DFT results

| Compound | Space group | Functional | Remark | Volume [Å³ per atom] |
|---|---|---|---|---|
| MgZn2Se3 | P-3m1 | MACE-MPA-0 (machine-learned potential) | - | 19.8 |
| Ca3Mg6Sb2PAs3 | P31m | PET-MAD-S 1.6 (machine-learned potential) | - | 24.7 |
| In<sub>3</sub>CdBi | #11 | MACE-MPA-0 (machine-learned potential) | doubtful | 27.9 |
| Co<sub>2</sub>Ru<sub>4</sub>Ni<sub>6</sub>Cu<sub>3</sub> | #12 | HSE12 | doubtful | 12.6 |